Simulation summary

Compound, Space group, System, Method, Bader charge of Ir [e], Magnetic moment of Ir [μB], Relaxation volume [Å³], Shortest Ir-Ti distance [Å]
TiN, Fm-3m, Ir on N's site, DFT (r2SCAN), -1.43, 0, 15.9, 2.33